First-principles data

Formula & Symmetry & System & Method & Remark & Result \\
\hline
the reaction HCOOH* → HCOO* + H* on Mo(321) precovered with 2.4 (Cp) per nm² & - & 1.67 nm² cell & rev-vdW-DF2 & this method missed its lab check on clean surfaces' barriers; the layer has a lower arrangement that the search missed & forward barrier E$_a$,fwd, referenced to the adsorbed reactant 0.27 eV; E$_a$ of the reverse step, with the products adsorbed apart as the reference 1.59 eV \\
Co & Fm-3m & Be on Co's site & RPBE & this method missed its lab check & relaxation volume -3.0 Å3; rate of change of formation energy with (111) in-plane biaxial tensile strain 51 meV/%; strain coefficient of the formation energy for uniaxial stress along [100], tension positive 9 meV/% \\